First-principles data

CoNiIrSi$_6$ (#44)
functional: DFT (LDA)
remark: doubtful: it includes the strain energy of another functional's geometry
mixing enthalpy with respect to Immm CoNi$_2$Si$_6$ and Immm CoIr$_2$Si$_6$: -7.667 meV per atom